Computed values

formula, symmetry, functional, calculated energy gap [eV]
Cd6ZnTe7, R3m, HSE, 1.5
TiVMoRuN2, "C2, no. 5", vdW-DF-C09, 0.0